compound	symmetry	case	functional	result
BiSb$_{3}$GeTe$_{7}$	P$\bar{3}$m1, trigonal	random solid solution	HSE	L-valley energy gap measured from the VBM 0.80 eV; band gap from the valence band maximum to the conduction band edge near k = (0.34, 0, 0.32) 0.87 eV; band gap from the valence band maximum to the conduction band edge near k = (0, 0.15, 0.13) 1.02 eV
BaZr0.7Si0.3(PO4)2	C2/m	random alloy	HSE	energy gap to the conduction band edge at the zone-boundary point k = (1, 0, 0) 6.19 eV; band gap from the valence band maximum to the conduction band edge near k = (0.28, 0, −0.18) 6.21 eV; band gap from the valence band maximum to the conduction band edge near k = (0.98, 0, −0.36) 6.28 eV
Mg0.633Zn0.367SiAs2	I-42d	random alloy	HSE	band gap from the valence band maximum to the conduction band edge near k = (0.07, 0, 1) 2.09 eV
Cu$_{2}$Zn$_{0.083}$Mg$_{0.917}$SiSe$_{4}$	Pmn2$_{1}$, orthorhombic	random solid solution	HSE	band gap from the valence band maximum to the conduction band edge near k = (0, 0, 0.4) 2.45 eV
CuIn0.65Al0.35Te2	I-42d	random alloy	HSE	energy gap to the conduction band edge at the zone-boundary point k = (0.5, 0.5, 0) 1.69 eV
MoS$_{1.778}$Se$_{0.222}$	P6$_{3}$/mmc, hexagonal	random solid solution	HSE	E$_{c}$(K) − E$_{VBM}$ 1.49 eV
InNb$_{0.9}$Ta$_{0.1}$O$_{4}$	P2/c, monoclinic	random solid solution	HSE	band gap from the valence band maximum to the conduction band edge near k = (0.04, 0.5, −0.13) 4.91 eV; energy gap to the conduction band edge at the zone-boundary point k = (0, 0.5, 0) 4.92 eV; band gap from the valence band maximum to the conduction band edge near k = (0.23, 0, −0.4) 4.92 eV; band gap from the valence band maximum to the conduction band edge near k = (0.27, 0.5, −0.36) 5.11 eV
Mg$_{0.5}$Zn$_{0.5}$TiO$_{3}$	R$\bar{3}$, rhombohedral	random solid solution	HSE	band gap from the valence band maximum to the conduction band edge near k = (0.13, 0.11, 0.35) 5.16 eV
SnS0.9Se0.1	Pnma	random alloy	HSE	E$_{g}$ to the CB edge at Γ 1.47 eV; band gap from the valence band maximum to the conduction band edge near k = (0, 0.49, 0.12) 1.50 eV
Ag$_{1.083}$Cu$_{1.917}$PSe$_{4}$	Pmn2$_{1}$, orthorhombic	random solid solution	HSE	band gap from the valence band maximum to the conduction band edge near k = (0, 0, 0.37) 1.34 eV
ZrS$_{1.125}$Se$_{1.875}$	P2$_{1}$/m, monoclinic	random solid solution	HSE	energy gap to the conduction band edge at the zone-boundary point k = (0.5, 0, −0.5) 1.51 eV; energy gap to the conduction band edge at the zone-boundary point k = (0, 0, 0.5) 1.52 eV
Ge0.973C0.027	Fd-3m	random alloy	HSE	L-valley energy gap measured from the VBM 0.74 eV; band gap from the valence band maximum to the conduction band edge near k = (0.72, 0, 0) 1.16 eV
ZrSi$_{0.1}$Ge$_{0.9}$O$_{4}$	I4$_{1}$/a, tetragonal	random solid solution	HSE	band gap from the valence band maximum to the conduction band edge near k = (0.39, 0.39, 0.89) 6.05 eV; band gap from the valence band maximum to the conduction band edge near k = (0, 0, 0.64) 6.15 eV
ZnGe$_{0.625}$Sn$_{0.375}$As$_{2}$	I$\bar{4}$2d, tetragonal	random solid solution	HSE	energy gap to the conduction band edge at the zone-boundary point k = (0.5, 0.5, 0) 1.29 eV
Cu$_{2}$ZnSi$_{0.875}$Ge$_{0.125}$S$_{4}$	Pmn2$_{1}$, orthorhombic	random solid solution	HSE	band gap from the valence band maximum to the conduction band edge near k = (0, 0, 0.4) 2.93 eV; band gap from the valence band maximum to the conduction band edge near k = (0, 0.5, 0.34) 3.06 eV
MoTe$_{1.267}$S$_{0.733}$	P6$_{3}$/mmc, hexagonal	random solid solution	HSE	E$_{c}$(K) − E$_{VBM}$ 1.44 eV
CuGa0.125B0.875Se2	I-42d	random alloy	HSE	band gap from the valence band maximum to the conduction band edge near k = (0.23, 0, 1) 2.61 eV
La$_{0.042}$Bi$_{1.958}$S$_{3}$	Pnma, orthorhombic	random solid solution	HSE	band gap from the valence band maximum to the conduction band edge near k = (0, 0.26, 0) 2.19 eV
Ba$_{3}$V$_{1.3}$Nb$_{0.7}$O$_{8}$	R$\bar{3}$m, rhombohedral	random solid solution	HSE	band gap from the valence band maximum to the conduction band edge near k = (0.42, 0, 0.93) 5.54 eV; E$_{g}$ to the CB edge at Γ 5.68 eV; energy gap to the conduction band edge at the zone-boundary point k = (0, 0.5, 1) 5.70 eV
Sc2Te1.875Se1.125	Fddd	random alloy	HSE	energy gap to the conduction band edge at the zone-boundary point k = (0, 1, 0) 0.80 eV
MgSiAs$_{1.5}$P$_{0.5}$	I$\bar{4}$2d, tetragonal	random solid solution	HSE	band gap from the valence band maximum to the conduction band edge near k = (0.1, 0, 1) 2.19 eV
SnSe1.848O0.152	P-3m1	random alloy	HSE	E$_{g}$ to the CB edge at Γ 1.75 eV
Bi1.467Sb0.533Te3	R-3m	random alloy	HSE	band gap from the valence band maximum to the conduction band edge near k = (0, 0.07, 1.04) 0.92 eV; energy gap to the conduction band edge at the zone-boundary point k = (0.5, 0, 0.5) 1.01 eV; band gap from the valence band maximum to the conduction band edge near k = (0.07, 0.07, 0) 1.03 eV; band gap from the valence band maximum to the conduction band edge near k = (0.23, 0, 0.8) 1.11 eV
Ag$_{0.333}$Cu$_{2.667}$PSe$_{4}$	Pmn2$_{1}$, orthorhombic	random solid solution	HSE	band gap from the valence band maximum to the conduction band edge near k = (0, 0, 0.37) 1.18 eV